aqueous [VO(H3SiO4)(H2O)4]⁺, distorted octahedral, doublet, ligand bound by 1 O, protonated at O ×3; ligand, in any protonation state: silicate by B3LYP-D4/C-PCM with no outer waters -> length of the vanadium–oxygen bond to the ligand 1.900 Å, r(V-oxo) 1.587 Å, shortest V–OH2 bond length 2.061 Å, longest V–O(aqua) distance 2.291 Å